{"formula": "Mg₂NiO₃ (magnesium nickel oxide)", "sg": "Immm, orthorhombic", "case": "(101) surface plane, outermost layer MgO, subsurface NiO", "xc": "r²SCAN+U", "surface energy γ [J m⁻²]": 1.76}
{"formula": "SrNbO₃ (strontium niobium oxide)", "sg": "Pnma, orthorhombic", "case": "(001) surface plane, outermost layer 2 O, subsurface O", "xc": "r²SCAN", "surface energy γ [J m⁻²]": 1.44}
{"formula": "As1 Bi3 S6(10-1) slab", "sg": "P2₁/m, monoclinic", "case": "outermost layer S, subsurface Bi", "xc": "r²SCAN+rVV10", "surface energy γ [J m⁻²]": 0.31}
{"formula": "Cu1 F1 Sr1 Te1(101) slab", "sg": "P4/nmm, tetragonal", "case": "outermost layer Te, subsurface CuF", "xc": "r²SCAN", "surface energy γ [J m⁻²]": 0.48}
{"formula": "Ta₂B (ditantalum boride)", "sg": "I4/mcm, tetragonal", "case": "(100) surface plane, outermost layer Ta, subsurface B", "xc": "r²SCAN", "surface energy γ [J m⁻²]": 4.14}
{"formula": "BaCuSi2O6", "sg": "I4/mmm", "case": "(001) surface, ending in half a plane of Ba over CuO4", "xc": "r²SCAN", "surface energy γ [J m⁻²]": 0.60}
{"formula": "KPO₂F₂ (potassium difluorophosphate)", "sg": "Pnma, orthorhombic", "case": "(100) surface plane, outermost layer half a layer of F, subsurface PO₂, F, K, half a layer of F and K", "xc": "r²SCAN", "surface energy γ [J m⁻²]": 0.22}
{"formula": "As1 F1 Mg1 Sr1(100) slab", "sg": "P4/nmm, tetragonal", "case": "outermost layer As1 F1 Mg1 Sr1, subsurface As1 F1 Mg1 Sr1", "xc": "r²SCAN", "surface energy γ [J m⁻²]": 0.88}
{"formula": "O8 Pb2 Te1 U1(100) slab", "sg": "P2₁/c, monoclinic", "case": "outermost layer half a layer of Pb, subsurface 2 O", "xc": "r²SCAN", "surface energy γ [J m⁻²]": 0.36}
{"formula": "Ca₂MoO₄ (calcium molybdenum oxide)", "sg": "Pbca, orthorhombic", "case": "(100) surface plane, outermost layer O, subsurface O and Ca₂Mo", "xc": "r²SCAN+U", "surface energy γ [J m⁻²]": 1.17}
{"formula": "Hf₂Hg intermetallic", "sg": "I4/mmm, tetragonal", "case": "(001) surface plane, outermost layer half a layer of Hg, subsurface Hf", "xc": "r²SCAN", "surface energy γ [J m⁻²]": 1.57}
{"formula": "Li₃AuS₂ (lithium gold sulfide)", "sg": "Ibam, orthorhombic", "case": "(010) surface plane, outermost layer Li, subsurface S", "xc": "r²SCAN", "surface energy γ [J m⁻²]": 0.59}
{"formula": "ZrCu intermetallic", "sg": "P2₁/m, monoclinic", "case": "(011) surface plane, outermost layer Cu, subsurface Zr", "xc": "r²SCAN", "surface energy γ [J m⁻²]": 2.08}
{"formula": "Bi1 Mo1 O8 P1 Rb2(001) slab", "sg": "Ibca, orthorhombic", "case": "outermost layer 2 O, subsurface Mo", "xc": "r²SCAN", "surface energy γ [J m⁻²]": 0.19}
{"formula": "Ca5Se4S", "sg": "Immm", "case": "(010) surface, ending in Ca5Se4S over Ca5Se4S", "xc": "r²SCAN+rVV10", "surface energy γ [J m⁻²]": 0.57}
{"formula": "Zr₃Fe intermetallic", "sg": "C2/m, monoclinic", "case": "(001) surface plane, outermost layer Zr, subsurface Zr and Fe", "xc": "r²SCAN", "surface energy γ [J m⁻²]": 1.71}
{"formula": "C1 N4 Ti5(0001) slab", "sg": "R-3m, rhombohedral", "case": "outermost layer half a layer of Ti, subsurface N, Ti, N and Ti", "xc": "r²SCAN", "surface energy γ [J m⁻²]": 3.31}
{"formula": "FeCr2Se4", "sg": "C2/m", "case": "(100) surface, ending in Cr over Se", "xc": "r²SCAN", "surface energy γ [J m⁻²]": 0.70}
{"formula": "CsSmS2", "sg": "R-3m", "case": "(10-11) surface, ending in half a plane of Cs over S", "xc": "r²SCAN+rVV10", "surface energy γ [J m⁻²]": 0.62}
{"formula": "Mg2 Pd1 Pt2 Sc2 Zn1(112) slab", "sg": "P-4m2, tetragonal", "case": "outermost layer Mg2 Pd1 Pt2 Sc2 Zn1, subsurface Mg2 Pd1 Pt2 Sc2 Zn1", "xc": "r²SCAN", "surface energy γ [J m⁻²]": 1.27}
{"formula": "Ca5Au2", "sg": "C2/c", "case": "(001) surface, ending in CaAu over Ca", "xc": "r²SCAN", "surface energy γ [J m⁻²]": 0.67}
{"formula": "MoPt2-type VNi₂(110) slab", "case": "outermost layer VNi₂, subsurface VNi₂", "xc": "r²SCAN", "surface energy γ [J m⁻²]": 2.52}
{"formula": "TiNbSn intermetallic", "sg": "Cmcm, orthorhombic", "case": "(001) surface plane, outermost layer TiNbSn, subsurface TiNbSn", "xc": "r²SCAN", "surface energy γ [J m⁻²]": 1.77}
{"formula": "ScVO₄ (scandium orthovanadate)", "sg": "Cmcm, orthorhombic", "case": "(010) surface plane, outermost layer half a layer of Sc, subsurface 2 O", "xc": "r²SCAN", "surface energy γ [J m⁻²]": 0.80}
{"formula": "LaPdCd₂ intermetallic", "sg": "Cmcm, orthorhombic", "case": "(100) surface plane, outermost layer LaPdCd₂, subsurface LaPdCd₂", "xc": "r²SCAN", "surface energy γ [J m⁻²]": 1.08}
{"formula": "Y₂MgGe₂ (yttrium magnesium germanide)", "sg": "P4/mbm, tetragonal", "case": "(100) surface plane, outermost layer half a layer of Mg, subsurface Ge", "xc": "r²SCAN", "surface energy γ [J m⁻²]": 1.26}
{"formula": "Ca₃Tl intermetallic", "sg": "Fm-3m, cubic", "case": "(110) surface plane, outermost layer Ca₃Tl, subsurface Ca₃Tl", "xc": "r²SCAN", "surface energy γ [J m⁻²]": 0.40}
{"formula": "As4 O20 Zr3(1-11) slab", "sg": "P-1, triclinic", "case": "outermost layer O (out of 3 O), subsurface 2 O (out of 3 O) and O", "xc": "r²SCAN", "surface energy γ [J m⁻²]": 0.47}
{"formula": "LiCaSb (lithium calcium antimonide)", "sg": "Pnma, orthorhombic", "case": "(100) surface plane, outermost layer Ca, subsurface Li", "xc": "r²SCAN", "surface energy γ [J m⁻²]": 0.77}
{"formula": "LaRh2P2", "sg": "P4/nmm", "case": "(100) surface, ending in LaRh2P2 over LaRh2P2", "xc": "r²SCAN", "surface energy γ [J m⁻²]": 1.02}
{"formula": "Y₃Co₃Al intermetallic", "sg": "Cmcm, orthorhombic", "case": "(100) surface plane, outermost layer Y₃Co₃Al, subsurface Y₃Co₃Al", "xc": "r²SCAN", "surface energy γ [J m⁻²]": 1.46}
{"formula": "ordered Sn₀.₅Si₀.₅F₃(100) slab", "sg": "Fm-3m, cubic", "case": "outermost layer F, subsurface SnSiF₄", "xc": "r²SCAN", "surface energy γ [J m⁻²]": 0.11}